Calculated properties

crystal  space group  system  theory  result  experiment
hexagonal Li₅Ba₃N  P6₃/mcm, no. 193  -  r2SCAN  E_f -0.16 eV atom⁻¹  -
orthorhombic ScCoAs  Pnma, no. 62  -  PBE  average volume per atom 15.1 Å³/atom  -
LaNiBe3  I4mm  -  PBE  net magnetization 0.00 Bohr magnetons per atom  -
TlCu2S2  I4/mmm  -  r²SCAN+rVV10  E_f -0.35 eV atom⁻¹  -
L12 UIn₃  -  -  r2SCAN  calculated VBM–CBM gap 0.00 eV  band gap = 0 eV (AuCu3 type, a metal, no gap)
monoclinic Li₅Ni₂NbO₈  P2/c, no. 13  -  r2SCAN  crystal density 4.42 g/cm3; energy above the convex hull of competing phases 17 meV/atom; cohesive energy Ec 4.97 eV atom⁻¹  -
orthorhombic Cs₂GeP₂  Ibam, no. 72  -  PBE  crystal density 3.73 g/cm3; energy above the convex hull of competing phases -8 meV/atom; cohesive energy Ec 2.83 eV atom⁻¹  -
tetragonal lanthanum niobate  I4₁/amd, no. 141  -  r2SCAN  crystal density 4.96 g/cm3; energy above the convex hull of competing phases 77 meV/atom; cohesive energy Ec 6.97 eV atom⁻¹  LaNbO4 (monoclinic, C2/c): density = 5.906 g/cm³ (powder, X-ray density, XRD unit cell)
monoclinic OsMoCl₈  P2, no. 3  -  r²SCAN+U  E_f -0.81 eV atom⁻¹  -
NaBeAsO4  I-4  -  r2SCAN  net magnetization 0.00 Bohr magnetons per atom  -
rhombohedral Cs₄SrCl₆  R3̄c, no. 167  compare: mixture  PBE  DFT-PBE atomic volume 40.35 Å³/atom; formation energy ΔEf at the Perdew–Burke–Ernzerhof level -2.169 eV atom⁻¹  -
cubic Ti₂TcOs  Fm3̄m, no. 225  -  r2SCAN  average volume per atom 14.7 Å³/atom  -